With DFT (LDA), we obtain for rock salt calcium selenide a Voigt–Reuss–Hill shear modulus of 37.58 GPa, a VRH Young's modulus of 92.50 GPa, a single-crystal elastic constant C11 of 132.7 GPa, a single-crystal elastic constant C12 of 19.49 GPa, a single-crystal elastic constant C44 of 28.41 GPa and a highest phonon frequency at q = 0 for the cell used in the calculation of 210.2 cm^-1.